| compound | symmetry | method | valence band edge splitting ΔE<sub>v</sub> between spin channels [eV] | conduction band edge splitting ΔE<sub>c</sub> between spin channels [eV] |
|---|---|---|---|---|
| Co<sub>10</sub>Ge<sub>3</sub>O<sub>16</sub> | R-3m | r2SCAN+U | 0.06 | 0.24 |
| CuMg31O32 | P4/mmm | r2SCAN+U | 0.34 | 3.00 |
| Cs<sub>2</sub>Ce<sub>2</sub>PaSe<sub>6</sub> | C2/m | r2SCAN+rVV10 | 0.21 | 0.15 |
| Tl<sub>3</sub>VF<sub>6</sub> | R-3m | r2SCAN+U | 2.02 | 0.77 |
| RbPuBrCl<sub>3</sub> | C2/m | r2SCAN+U | 1.09 | 1.67 |
| NpAmO<sub>3</sub> | Pnma | r2SCAN+U | 3.57 | 1.06 |
| Rb2Np3RuO12 | P-1 | r2SCAN+U | 0.62 | 0.34 |
| Cs<sub>2</sub>Sc<sub>2</sub>PaS<sub>6</sub> | C2/m | r2SCAN+rVV10 | 2.23 | 0.08 |
| layered Na<sub>2</sub>Fe(PO<sub>4</sub>)F | - | r2SCAN+U | 1.25 | 0.15 |
| C<sub>18</sub>H<sub>18</sub>N<sub>4</sub>NiO<sub>6</sub> | P-1 | r2SCAN+rVV10 | 0.19 | 0.01 |
| MgV<sub>4</sub>O<sub>4</sub>(PO<sub>4</sub>)<sub>4</sub> | P-1 | r2SCAN+U | 0.81 | 0.15 |
| Rb<sub>2</sub>GdCl<sub>5</sub> | Pnma | r2SCAN+rVV10 | 0.02 | 1.19 |